Calculated properties

formula, case, theory, remark, quadrupole coupling C_Q of ⁷¹Ga [MHz], field-gradient asymmetry η
InGaZnO₄ in the amorphous phase, "Ga atom (bonded to 4 O; 3.96 Å from the defect) at interstitial H (charge -1; as H on metal; nearest metals In at 1.9 Å, In at 2.2 Å, Ga at 2.6 Å, Ga at 2.6 Å and Zn at 2.8 Å)", r2SCAN, such values missed their lab check; a learned potential made the glass; usually not the lowest form at this charge, 19.3, 0.31